Q: What does r²SCAN+rVV10 give for the etch step (*Si)3Si• + SF6(g) → (*Si)3SiF + SF5(g) (the dangling bond taking F from SF6) on Si(111), with one H on each top Si atom (1.15 nm² cell)?
A: The change in the cell's outward dipole (at the transition state, from the surface before the step) is -0.21 e Å, the Hirshfeld charge of the reacting Si atom (at the transition state) is 0.07 e, the Hirshfeld charge of the reacting S atom (at the transition state) is 0.61 e, the Hirshfeld charge of the reacting F atom (at the transition state) is -0.14 e and the change in the cell's outward dipole (after the step, with any gaseous product gone, from the surface before the step) is -0.12 e Å.

Q: What does r²SCAN on HSE06 geometries give for the complex formed by a P atom occupying a Si lattice site and a vacancy on the O sublattice in α-quartz SiO2 (space group P3221) (charge 0, spin 1/2, about C1 symmetry, nucleus: O with 2 Si at 1.61 to 1.64 Å, 1.64 Å from the atom with the most spin, the lower in isotropic coupling's size of 2 such) (remark: in a test radical the isotropic part was over 25% off the all-electron value)?
A: The isotropic ¹⁷O hyperfine coupling a is -37.5 MHz and the axial ¹⁷O hyperfine coupling b (A∥ = a + 2b) is -2.67 MHz.